Relaxed structures from a DFT study of these cases:
- H2O adsorbed on a full inhibitor layer of aniline (bound by aniline + OH* → C6H6N* + H2O; 3.8 per nm²) on a disordered RuO2 layer on Ru(0001), with 3.8 OH per nm² (a model of ruthenium's native oxide)
- the reaction C6H6N* + H2O → aniline + OH* at a full inhibitor layer of aniline (bound by aniline + OH* → C6H6N* + H2O; 3.8 per nm²) on a disordered RuO2 layer on Ru(0001), with 3.8 OH per nm² (a model of ruthenium's native oxide)

They can include metastable forms and reference structures, such as a clean host or a free molecule. Learned potentials proposed many of the starting structures, and made any amorphous part.

A slab (C30H31N5O30Ru91, net moment 0.9 μB), relaxed in r2SCAN+rVV10 with the first 25 atoms held:
187
Lattice="13.485 0 0 -6.7425 11.6784 0 0 0 30" pbc="T T F"
Ru 1.348 0.779 6
Ru 4.045 0.779 6
Ru 6.742 0.779 6
Ru 9.44 0.779 6
Ru 12.136 0.779 6
Ru 0 3.114 6
Ru 2.697 3.114 6
Ru 5.394 3.114 6
Ru 8.091 3.114 6
Ru 10.788 3.114 6
Ru -1.348 5.45 6
Ru 1.348 5.45 6
Ru 4.045 5.45 6
Ru 6.742 5.45 6
Ru 9.44 5.45 6
Ru -2.697 7.786 6
Ru 0 7.786 6
Ru 2.697 7.786 6
Ru 5.394 7.786 6
Ru 8.091 7.786 6
Ru -4.045 10.121 6
Ru -1.348 10.121 6
Ru 1.348 10.121 6
Ru 4.045 10.121 6
Ru 6.742 10.121 6
Ru 5.379 1.559 8.048
Ru -1.357 3.895 8.047
Ru 1.349 3.893 8.03
Ru 6.743 3.873 8.027
Ru 9.421 3.879 8.032
Ru -2.67 6.23 8.02
Ru -0.02 6.243 8.031
Ru 2.72 6.24 8.039
Ru 5.395 6.234 8.045
Ru 8.086 6.252 8.032
Ru -1.351 8.565 8.045
Ru 1.355 8.568 8.028
Ru 6.744 8.556 8.017
Ru -5.376 10.917 8.038
Ru -2.71 10.903 8.039
Ru 0.008 1.539 8.065
Ru 8.096 1.536 8.076
Ru 10.773 1.533 8.082
Ru 2.68 1.565 8.082
Ru 4.036 3.896 8.072
Ru -4.042 8.55 8.054
Ru 4.075 8.591 8.089
Ru -0.008 10.901 8.063
Ru 2.716 10.89 8.104
Ru 5.384 10.907 8.068
Ru 6.763 5.374 10.04
Ru 9.445 5.434 10.009
Ru 1.338 5.51 10.023
Ru 6.822 10.183 10.038
Ru 6.666 0.762 10.136
Ru 8.091 3.035 10.124
Ru 5.414 3.092 10.109
Ru 10.738 3.091 10.057
Ru -0.03 3.167 10.066
Ru 4.074 5.466 10.122
Ru -2.698 7.719 10.106
Ru -0.011 7.797 10.104
Ru 2.764 7.785 10.112
Ru 1.243 10.031 10.13
Ru -3.969 10.062 10.115
Ru -1.312 10.137 10.131
Ru 1.321 0.806 10.183
Ru 12.166 0.848 10.164
Ru 4.028 0.855 10.161
Ru 9.412 0.857 10.245
Ru 2.6 3.16 10.171
Ru -1.302 5.448 10.197
Ru 5.42 7.705 10.186
Ru 8.155 7.788 10.155
Ru 4.233 10.068 10.287
O 2.573 10.724 11.399
O -0.755 4.167 11.748
O 8.768 2.213 11.939
O 9.489 5.017 11.892
O -2.891 9.814 11.873
O 6.469 0.708 12.044
O 6.829 4.859 11.987
O 1.145 5.921 11.993
O 4.056 1.316 12.098
O 12.12 1.263 12.109
O 2.948 7.883 12.093
O 1.361 0.951 12.24
O 2.258 3.349 12.15
O 4.046 5.253 12.243
O 5.604 7.439 12.151
O 8.378 7.607 12.194
Ru 6.808 8.943 12.226
O 5.074 10.007 12.224
Ru 4.184 3.221 12.387
Ru 6.53 11.418 12.371
Ru -3.858 11.503 12.47
Ru -0.302 7.353 12.584
Ru 1.613 9.269 12.604
Ru -2.215 5.399 12.689
Ru -3.074 7.957 12.683
Ru -0.915 10.478 12.722
Ru 6.901 2.733 12.791
O -5.438 10.272 12.918
Ru 8.168 5.744 13.135
Ru 0.796 4.392 13.165
Ru 5.683 5.857 13.296
Ru 2.597 6.314 13.26
O -1.407 8.624 13.443
O 10.945 3.785 13.708
O -0.589 5.741 13.746
O 0.666 10.485 13.69
O 5.399 3.732 13.759
O -3.483 6.389 13.809
O 1.202 7.742 13.783
H 7.781 0.554 13.86
O 10.268 0.816 13.918
Ru 9.478 2.484 13.876
O 8.072 3.935 13.919
Ru 11.819 2 13.958
O 0.019 2.89 14.019
H 4.372 7.9 13.974
N -2.508 11.188 14.034
N 7.649 1.503 14.234
N 12.687 0.094 14.378
H 4.6 0.403 14.37
O 7.069 6.573 14.442
N 4.281 6.957 14.361
H -4.471 9.34 14.36
H 2.953 4.04 14.549
H 5.111 11.192 14.465
N 2.216 4.748 14.613
H 1.459 1.377 15.002
C -3.669 9.288 15.089
C -2.688 10.286 15.115
H 5.731 2.886 15.546
C 6.784 11.518 15.474
C 7.286 1.416 15.604
C 1.206 0.583 15.695
O 10.672 2.413 15.671
H 0.654 6.64 15.722
H 3.097 8.901 15.689
C 4.195 7.054 15.771
H 10.86 3.338 15.891
C 1.775 4.819 15.952
H 2.069 11.628 15.965
H 5.258 5.231 16.149
H 8.981 7.582 16.068
C -3.729 8.339 16.107
C 6.269 2.183 16.169
H 5.541 9.91 16.19
C -1.791 10.333 16.183
H -1.019 11.091 16.2
C 3.543 8.152 16.339
C 8.003 0.519 16.408
C 0.942 5.846 16.398
C 6.437 10.497 16.368
H 2.816 3.018 16.47
C 4.734 6.07 16.595
C 1.98 0.317 16.815
C 2.158 3.803 16.83
H 2.891 0.881 16.987
C -2.816 8.37 17.148
C -1.854 9.379 17.185
C 5.958 2.039 17.517
C 7.217 10.246 17.484
C 0.493 5.832 17.709
C 3.441 8.264 17.717
C -5.122 10.999 17.716
C 7.689 0.392 17.751
H 5.159 2.638 17.943
H -2.86 7.626 17.934
C 4.621 6.186 17.973
H -1.136 9.424 17.997
C 1.695 3.792 18.135
H -0.152 6.633 18.051
H 2.933 9.12 18.147
H 6.93 9.453 18.165
C 6.66 1.143 18.313
H 1.513 11.38 18.366
C 3.976 7.28 18.541
C 0.858 4.809 18.58
H 5.045 5.417 18.608
H -4.498 10.795 18.577
H 1.982 2.985 18.8
H 6.417 1.036 19.363
H 0.492 4.805 19.6
H 3.89 7.363 19.617

A slab (C30H31N5O30Ru91, net moment 1.1 μB), relaxed in r2SCAN+rVV10 with the first 25 atoms held:
187
Lattice="13.485 0 0 -6.7425 11.6784 0 0 0 30" pbc="T T F"
Ru 1.348 0.779 6
Ru 4.045 0.779 6
Ru 6.742 0.779 6
Ru 9.44 0.779 6
Ru 12.136 0.779 6
Ru 0 3.114 6
Ru 2.697 3.114 6
Ru 5.394 3.114 6
Ru 8.091 3.114 6
Ru 10.788 3.114 6
Ru -1.348 5.45 6
Ru 1.348 5.45 6
Ru 4.045 5.45 6
Ru 6.742 5.45 6
Ru 9.44 5.45 6
Ru -2.697 7.786 6
Ru 0 7.786 6
Ru 2.697 7.786 6
Ru 5.394 7.786 6
Ru 8.091 7.786 6
Ru -4.045 10.121 6
Ru -1.348 10.121 6
Ru 1.348 10.121 6
Ru 4.045 10.121 6
Ru 6.742 10.121 6
Ru 5.379 1.559 8.047
Ru -1.357 3.895 8.047
Ru 1.348 3.893 8.03
Ru 6.743 3.873 8.027
Ru 9.42 3.879 8.032
Ru -2.671 6.231 8.02
Ru -0.021 6.243 8.03
Ru 2.72 6.24 8.039
Ru 5.395 6.234 8.045
Ru 8.086 6.253 8.032
Ru -1.351 8.566 8.045
Ru 1.355 8.569 8.027
Ru 6.743 8.558 8.018
Ru -5.377 10.918 8.038
Ru -2.71 10.903 8.041
Ru 0.008 1.54 8.064
Ru 8.096 1.537 8.076
Ru 10.773 1.533 8.082
Ru 2.679 1.565 8.082
Ru 4.036 3.897 8.072
Ru -4.042 8.551 8.055
Ru 4.075 8.59 8.089
Ru -0.009 10.902 8.063
Ru 2.715 10.89 8.104
Ru 5.384 10.907 8.068
Ru 6.763 5.373 10.041
Ru 9.445 5.432 10.009
Ru 1.337 5.511 10.022
Ru 6.823 10.186 10.039
Ru 6.667 0.762 10.135
Ru 8.093 3.034 10.126
Ru 5.413 3.091 10.109
Ru 10.739 3.09 10.057
Ru -0.03 3.167 10.066
Ru 4.075 5.466 10.122
Ru -2.697 7.72 10.107
Ru -0.01 7.796 10.104
Ru 2.763 7.784 10.112
Ru 1.242 10.031 10.13
Ru -3.972 10.062 10.116
Ru -1.312 10.137 10.134
Ru 1.32 0.807 10.182
Ru 12.167 0.847 10.163
Ru 4.029 0.856 10.159
Ru 9.412 0.855 10.244
Ru 2.601 3.16 10.172
Ru -1.302 5.446 10.196
Ru 5.42 7.704 10.187
Ru 8.154 7.788 10.156
Ru 4.233 10.066 10.286
O 2.575 10.724 11.396
O -0.756 4.165 11.747
O 8.773 2.214 11.939
O 9.49 5.02 11.893
O -2.892 9.82 11.871
O 6.474 0.714 12.045
O 6.831 4.857 11.987
O 1.147 5.918 11.992
O 4.056 1.314 12.096
O 12.108 1.261 12.106
O 2.951 7.882 12.093
O 1.355 0.953 12.241
O 2.257 3.349 12.151
O 4.046 5.251 12.243
O 5.605 7.438 12.151
O 8.377 7.608 12.195
Ru 6.805 8.945 12.227
O 5.07 10.005 12.224
Ru 4.184 3.219 12.387
Ru 6.523 11.419 12.374
Ru -3.864 11.507 12.47
Ru -0.299 7.355 12.583
Ru 1.618 9.268 12.605
Ru -2.215 5.401 12.685
Ru -3.074 7.961 12.681
Ru -0.913 10.484 12.725
Ru 6.905 2.729 12.787
O -5.443 10.275 12.919
Ru 8.169 5.745 13.138
Ru 0.795 4.39 13.167
Ru 5.684 5.855 13.295
Ru 2.598 6.312 13.259
O -1.406 8.627 13.44
O 10.951 3.793 13.713
O -0.588 5.743 13.743
O 0.668 10.483 13.69
O 5.403 3.729 13.755
O -3.48 6.392 13.808
O 1.204 7.743 13.784
H 7.791 0.555 13.864
O 10.265 0.807 13.926
Ru 9.485 2.487 13.878
O 8.085 3.933 13.913
Ru 11.81 2.003 13.959
O 0.024 2.889 14.023
H 4.374 7.898 13.972
N -2.511 11.192 14.034
N 7.655 1.505 14.235
N 12.685 0.099 14.382
H 4.593 0.407 14.371
O 7.073 6.573 14.443
N 4.283 6.955 14.36
H -4.471 9.34 14.359
H 2.952 4.039 14.548
H 5.11 11.198 14.473
N 2.215 4.747 14.613
H 1.459 1.383 15
C -3.669 9.289 15.088
C -2.689 10.288 15.114
H 5.733 2.888 15.542
C 6.786 11.524 15.475
C 7.289 1.419 15.604
C 1.209 0.589 15.693
O 10.678 2.43 15.678
H 0.654 6.64 15.722
H 3.105 8.905 15.686
C 4.198 7.055 15.77
H 10.865 3.357 15.891
C 1.777 4.819 15.952
H 2.073 11.633 15.969
H 8.985 7.58 16.064
C -3.726 8.338 16.104
C 6.271 2.186 16.167
H 5.255 5.229 16.151
H 5.544 9.917 16.195
C -1.79 10.334 16.181
H -1.019 11.093 16.199
C 3.55 8.156 16.337
C 8.006 0.524 16.41
C 0.944 5.847 16.398
C 6.441 10.504 16.371
H 2.819 3.02 16.47
C 4.735 6.071 16.596
C 1.987 0.322 16.811
C 2.162 3.805 16.831
H 2.898 0.885 16.981
C -2.811 8.368 17.143
C -1.85 9.378 17.181
C 5.957 2.042 17.514
C 7.225 10.251 17.484
C 0.499 5.834 17.711
C 3.451 8.273 17.715
C -5.113 11.004 17.712
C 7.689 0.396 17.752
H 5.158 2.641 17.938
H -2.852 7.621 17.927
C 4.624 6.192 17.974
H -1.13 9.421 17.991
C 1.703 3.796 18.137
H -0.144 6.636 18.054
H 2.947 9.131 18.144
H 6.94 9.458 18.166
C 6.659 1.148 18.312
H 1.512 11.385 18.369
C 3.985 7.288 18.54
C 0.868 4.814 18.583
H 5.047 5.422 18.61
H -4.487 10.799 18.572
H 1.992 2.99 18.803
H 6.413 1.041 19.361
H 0.505 4.812 19.604
H 3.902 7.375 19.616
